According to DFT-r2SCAN, tetragonal (P42/nmc) HfO2 with Mn on 9.38% of the cation sites and compensating vacancies on 4.69% of the O sites (stress-free, one quasi-random Hf29Mn3O61 cell) (remark: not checked against measurements; the tetragonal cell is distorted, and is tetragonal only on average) has an average high-frequency dielectric constant ε_∞ of 4.68. According to DFT (LDA), polar orthorhombic Hf0.5Zr0.5O2 (space group 29) with a cation-site Ge fraction of 9.38% (fully relaxed Zr15Hf14Ge3O64 supercell, one special quasi-random structure) (remark: not checked against measurements) has an average high-frequency dielectric constant ε_∞ of 5.27. At the DFT-r2SCAN level, tetragonal P42/nmc Hf0.5Zr0.5O2 with Co substituting 9.38% of the cation sites and charge-compensating vacancies on 4.69% of the O sites (fully relaxed Zr15Hf14Co3O61 supercell, one special quasi-random structure) (remark: not checked against measurements; the tetragonal cell is distorted, and is tetragonal only on average) shows an average high-frequency dielectric constant ε_∞ of 4.85. At the DFT-r2SCAN level, polar orthorhombic (Pca21) HfO2 with V on 6.25% of the cation sites and N on 3.12% of the anion sites (fully relaxed Hf30V2O62N2 supercell, one special quasi-random structure) (remark: not checked against measurements) shows an average high-frequency dielectric constant ε_∞ of 4.91. At the DFT-HSE06 level, tetragonal (P42/nmc) HfO2 with Al on 12.5% of the cation sites and compensating vacancies on 3.12% of the O sites, with the dopants filling adjacent cation planes in turn, normal to the polar phase's a axis (stress-free, Hf28Al4O62 cell) (remark: not checked against measurements; the tetragonal cell is distorted, and is tetragonal only on average; the cell is held, and may deform if free) shows an average high-frequency dielectric constant ε_∞ of 4.24. At the r2SCAN+rVV10 level, tetragonal P42/nmc Hf0.5Zr0.5O2 with Sr substituting 6.25% of the cation sites and charge-compensating vacancies on 3.12% of the O sites (lattice-matched to the polar phase's (111) plane under +2% biaxial strain, own minimum-energy orientation, cation disorder from a single Hf15Zr15Sr2O62 SQS) (remark: not checked against measurements; the tetragonal cell is distorted, and is tetragonal only on average) shows an average high-frequency dielectric constant ε_∞ of 4.79. At the DFT (LDA) level, tetragonal (P42/nmc) HfO2 with Ca on 3.12% of the cation sites and compensating vacancies on 1.56% of the O sites (clamped to the polar phase's (111) plane at +3% biaxial strain, in its own lowest orientation, one quasi-random Hf31CaO63 cell) (remark: not checked against measurements; the tetragonal cell is distorted, and is tetragonal only on average) shows an average high-frequency dielectric constant ε_∞ of 5.08. At the DFT (LDA) level, the tetragonal P42/nmc phase of HfO2 with Gd (12.5% of cation sites) and Ti (6.25% of cation sites), charge-balanced by vacancies on 3.12% of the O sublattice (fully relaxed Hf26Gd4Ti2O62 supercell, one special quasi-random structure) (remark: not checked against measurements; the tetragonal cell is distorted, and is tetragonal only on average; nearer to cubic than to tetragonal) shows an average high-frequency dielectric constant ε_∞ of 5.17.